Calculations on the recoil ejection of SiF3 from the surface of (100)-oriented Si0.5Ge0.5 (2×1 reconstruction, starting termination of one H per dimer atom, subsequent HF uptake of 3.3 nm⁻²) (single 4.517 eV recoil event, entire SiF3 fragment knocked perpendicularly away from the surface, initially held by 1 Si–Ge bond with its Si atom 1.40 Å lower than the highest atom, lateral cell area 1.22 nm², 0 K) with r²SCAN molecular dynamics yield a maximum pull-back force F_max(SiF3) of 1.94 eV/Å, an outward normal displacement Δz of SiF3 at the force maximum of 0.90 angstrom, an ejection angle from the surface normal as the SiF3 clears the surface of 37 deg, a translational kinetic energy of SiF3 parallel to the surface at the moment of escape of 0.17 eV, an internal kinetic energy of SiF3 at the moment of escape of 0.17 eV and a lattice kinetic energy as the departing SiF3 clears the slab of 0.20 eV.